DFT results

With r2SCAN meta-GGA, we obtain for cubic Laves phase LaAl2(311) surface (Fd-3m) a workfunction of 3.2 eV.

With r2SCAN meta-GGA, we obtain for orthorhombic ZrTiIr(100) surface (Pnma) a workfunction of 3.0 eV.

Calculations on tetragonal Y2NiAl4Ge2(116) surface (I4/mmm) (no spin) with r2SCAN meta-GGA yield a workfunction of 3.9 eV.

With r2SCAN meta-GGA, we obtain for the (111) surface of Ra5YO6 (C2/m) a workfunction of 2.2 eV.

Calculations on trigonal Sc2Zr3N4(10-14) surface (P-3m1) with GGA-PBEsol yield a workfunction of 2.8 eV.

With r2SCAN+rVV10, we obtain for the (110) surface of LaNi4Bi12 (Im-3) (no spin) a workfunction of 4.2 eV.

With GGA-PBEsol, we obtain for trigonal Cr5Si(11-20) surface (P-3m1) (no spin) a workfunction of 5.0 eV.

Calculations on orthorhombic Mn3Pd5(110) surface (Cmmm) with r2SCAN meta-GGA yield a workfunction of 4.2 eV.

With r2SCAN meta-GGA, we obtain for orthorhombic LaMg4Al2(131) surface (Cmmm) a workfunction of 3.9 eV.

Calculations on NaCl-type PaP(100) surface with r2SCAN meta-GGA yield a workfunction of 3.0 eV.

With r2SCAN meta-GGA, we obtain for Cu3Au-type ZrIr3(221) surface a workfunction of 4.5 eV.

Calculations on orthorhombic ordered TiGe1.5Si0.5(102) surface (Pmma) with GGA-PBEsol yield a workfunction of 4.7 eV.

With r2SCAN meta-GGA, we obtain for tetragonal Tc4Al3(001) surface (I4/mmm) a workfunction of 2.8 eV.

Calculations on monoclinic Y5S7(31-1) surface (C2/m) with r2SCAN+rVV10 yield a workfunction of 2.9 eV.

Calculations on tetragonal Hf2In(310) surface (I4/mcm) with r2SCAN meta-GGA yield a workfunction of 3.7 eV.

With r2SCAN meta-GGA, we obtain for cubic CaMgCu4(110) surface (F-43m) a workfunction of 3.6 eV.